[HSE03+SOC] ZrTiTe4 [P2/m], -3% uniaxial strain along [001]: calculated band gap = 0.00 eV
[GW (G0W0@r2SCAN)] PtS [P42/mmc]: calculated band gap = 1.35 eV; vs experimental value: band gap 0.64 eV (thermal gap)
[r2SCAN+D3(BJ)] CsRb2MgBr5 [Immm], -0.75% (100) biaxial strain: calculated band gap = 4.56 eV
[DFT (PBEsol)] Fr2CuF5 [P4/mmm] (remark: doubtful): shear modulus (Hill average) = 10.66 GPa, Young's modulus (Hill average) = 27.85 GPa, elastic constant C11 = 40.10 GPa, elastic constant C12 = 6.85 GPa, elastic constant C13 = 21.59 GPa, elastic constant C33 = 40.28 GPa
[MS-B86bl] macedonite (lead titanate), under uniaxial strain of -2.4% in the [100] direction: energy relative to the unstrained cell = 2.894 meV/atom, uniaxial stress, positive in tension = -2.830 GPa
[r2SCAN meta-GGA] MgZrZn2 [Fm-3m]: electron-phonon coupling constant λ = 0.241, electrons' mean free path at 300 K = 12.14 nm
[MACE-MPA-0 (machine-learned potential)] MgYAlGe2 [P3m1]: volume = 22.1 Å³/atom
[MACE-MPA-0 (machine-learned potential)] La4Mg3Ga [R-3m], +3% axial strain along [1-100] at fixed cross-section (remark: without LO-TO splitting): highest zone-center phonon frequency = 194 cm-1
[PET-MAD-S 1.6 (machine-learned potential)] calcium magnesium oxide [Pmmn], +1.6% (001) biaxial strain: volume = 11.9 Å³/atom
[r2SCAN meta-GGA] HfNbV4 [F-43m]: density = 8.452 g/cm³, mean distance to the nearest neighbour = 2.688 Å, lattice constant a = 7.201 Å, mean distance from the Hf site to its 16 nearest neighbours = 3.018 Å
[HSE06 hybrid DFT] Na2LiPO4 [I-42m]: calculated smallest direct gap = 6.396 eV
[PBEsol+D3(BJ)] RbK3Zn2As2H2 [Pm], -3.6% axial strain along [001] at fixed cross-section: calculated band gap = 1.60 eV